Calculations on Bi$_{5}$AsSb$_{2}$Se$_{4}$Te$_{8}$ (space group Pm) with MGGAC yield a mean electron mass of 0.37 electron masses.
Calculations on an isolated sheet of MgSb$_{2}$F$_{8}$ (space group C2/m) (2 layers) with rVV10 (remark: doubtful) yield a mean electron mass of 3.31 electron masses.